At the HSEsol level, MgZnTeSe [Cc, monoclinic] shows an average volume per atom of 27.1 Å^3/atom.